- amorphous InGaZnO4 of low density (4.75 g/cm³), O atom (bonded to 1 In, 1 Ga and 1 Zn; to 2 In, 1 Ga and 1 Zn without the defect; 3.16 Å from the defect) at interstitial H (charge -1; as a hydroxyl; nearest metals Ga at 2.5 Å, Zn at 2.7 Å, In at 2.8 Å, In at 3.1 Å and In at 3.1 Å): r2SCAN (remark: such values missed their lab check; a learned potential made the glass; metals trap two of the electrons, and in HSE06 such forms are almost never as stable as charge +1; includes a lasting rearrangement of the glass; the sign means little, as η is near 1) ¹⁷O quadrupolar coupling constant C_Q -3.18 MHz, quadrupolar asymmetry 0.96